compound & case & method & remark & initial-state O 1s binding-energy shift (relative to its element's mean in the defect-free film) [eV] \\
\hline
non-crystalline InGaZnO4 & O atom (neighbours Ga at 1.85 Å (which has 4 O), Zn at 2.05 Å (5 O), In at 2.17 Å (5 O), In at 2.42 Å (5 O)), defect-free, quenched sample 6 & DFT-r2SCAN & not checked against measurements; a learned potential made the glass & 0.20 \\